Q: What does r²SCAN give for ordered K$_{0.4}$Na$_{1.6}$O (space group I4/m, no. 87)?
A: The total magnetic moment per atom is 0.0 μ_B/atom.

Task: estimate the r2SCAN+rVV10 result for the (0001) surface plane of Pd$_3$Tl$_2$S$_2$ (space group R$\bar{3}$m, no. 166) (another termination).
Answer: surface formation energy 0.5 J/m²